First-principles data

Q: What does r²SCAN50 give for Sr3CoC3PN2 in Pm, no. 6 (remark: doubtful: the cell and its end members may not have kept one structure)?
A: The energy of mixing from Sr3CoC3N3 and Sr3CoC3P3 in the P63/m structure is 9.706 meV/atom.